DFT results

DFT-HSE06 gives Hf on Si's site near the interface of HfO2 on Si(001) (1.3 Å into the Si from interface 2, the lower (001) face of Si against HfO2, at a site bonded to 4 Si) (remark: one site in one model; includes a wider rearrangement of the stack; not converged with the cell's size; its depth differs with its charge; includes rebonding) a mass-weighted displacement ΔQ between the charge states (+2/0) of 32.4 amu^½ Å.